RPBE at r2SCAN's lattice run on elemental silicon (Si), tin–nitrogen complex (Sn_Si–Nᵢ), charge 0, Cs symmetry, local vibrational mode: the 2nd highest of 3 finished: harmonic mode frequency ω (64-site supercell, Brillouin zone sampled at one point) = 753 cm^-1
HSE06 at r2SCAN's lattice run on quartz (silicon dioxide) (P3₂21), silicon interstitial (Siᵢ), charge +4, C1 symmetry, local vibrational mode: the only one found about its light atoms, mostly of atoms other than the defect's Si, in a phonon gap (remark: its lab check passed, but had no case like this; further local modes may be missing) finished: wave number within the harmonic approximation = 945 cm^-1
RPBE at r2SCAN's lattice run on baddeleyite-type hafnium dioxide, fluorine–hydrogen complex (F_O–Hᵢ), charge 0, at a 3-fold site of O, C1 symmetry, local vibrational mode: the 3rd highest of 3 finished: wave number within the harmonic approximation = 970 cm^-1
r2SCAN+rVV10 run on Ge(100)-(2×1), with one OH and one H on each dimer, and every OH on the same side of the row, gain peak (mostly the antisymmetric C-H stretch of CH3 bonded to N; the 3rd highest in wavenumber of 3 such) in the infrared difference spectrum (after less before, reacting groups only, field normal to the surface, 20 cm-1 line width) of the step O-H* + Hf(NMe2)4 → O-Hf(NMe2)3* + HNMe2, 1.3 nm² cell (remark: the product may have lower forms) finished: wave number (harmonic) = 2971 cm^-1
PBEsol run on AlN(101̄0) surface with each top-layer Al capped by one NH₂ and each top-layer N by one H, band of the scissor of NH2 bonded to Al (6 modes per cell) at the reacting site before the step N-H* + HfCl4 → N-HfCl3* + HCl, A_cell = 0.9 nm² finished: intensity-weighted mean harmonic frequency = 1489 cm^-1
PBEsol run on hydroxylated α-Al₂O₃(0001) with a bridging OH density of 15.3 nm⁻², band of the O-H stretch of hydrogen-bonded OH bonded to two Al (one mode per cell) at the reacting site after the step O-H* + O-HfCl3* → (O)2HfCl2* + HCl (earlier: HfCl4 binds at O-H and loses Cl as HCl), A_cell = 1.4 nm² (remark: such values missed their lab check in r2SCAN+rVV10; the product may have lower forms) finished: wave number (harmonic) = 3499 cm^-1
rev-vdW-DF2 run on (0001)-oriented β-Si₃N₄ with 6.0 NH₂ and 6.0 NH surface species per nm², band of the N-H stretch of weakly hydrogen-bonded NH bonded to two Si (one mode per cell) at the reacting site before the step N-H* + SiMe3Cl → N-SiMe2Cl* + CH4, A_cell = 1.5 nm² (remark: such values missed their lab check in r2SCAN+rVV10) finished: wave number (harmonic) = 3261 cm^-1
RPBE at r2SCAN's lattice run on 4H-carborundum, titanium–nitrogen complex (Ti_Si–Nᵢ), 4H polytype, charge -1, Cs symmetry, local vibrational mode: the 3rd highest of 4, mostly of atoms other than the defect's N finished: wave number within the harmonic approximation = 999 cm^-1
r2SCAN+rVV10 run on Si0.5Ge0.5(100)-(2×1), with one H on each dimer atom, band of the rock of CH3 bonded to N (mixed with the antisymmetric deformation of CH3 bonded to N; the highest in wavenumber of 3 such; 3 modes per cell) at the reacting site after the step Si-H* + Hf(NMe2)4 → Si-Hf(NMe2)3* + HNMe2, 1.2 nm² cell (remark: one random arrangement of the alloy; the product may have lower forms) finished: intensity-weighted mean harmonic frequency = 1283 cm^-1
r2SCAN run on beta-Ga2O3 (C2/m), interstitial H next to interstitial O, charge +1, at a 3-fold site of O, C1 symmetry, local vibrational mode: the 2nd highest of 4, a bend or wag of H across its bond to O finished: wave number within the harmonic approximation = 1281 cm^-1, harmonic mode frequency ω (80-site supercell, Brillouin zone sampled at one point) = 1283 cm^-1, harmonic wavenumber with deuterium substituted for the hydrogen atom of the defect = 927 cm^-1